With r2SCAN+rVV10, we obtain for isolated Mo atom on a suspended pristine GaSe monolayer (at the energy maximum along the penetration reaction coordinate) (remark: the spin state depends on the k-mesh; the top is a crossing of two electronic states) a m_Hirshfeld(Mo) of 3.87 Bohr magnetons and a net magnetic moment (spin) of 4 Bohr magnetons.

Calculations on one Mo atom on free-standing pristine graphene, at 4% biaxial tension (where it lands) with r2SCAN+rVV10 (remark: the spin state depends on the k-mesh) yield a m_Hirshfeld(Mo) of 5.21 Bohr magnetons and a net magnetic moment (spin) of 5.99 Bohr magnetons.

With r2SCAN+rVV10, we obtain for one Mo atom on free-standing monolayer 1H-MoS2 with O in place of both S atoms of one column (at its deepest site) a m_Hirshfeld(Mo) of 0.00 Bohr magnetons and a net magnetic moment (spin) of 0 Bohr magnetons.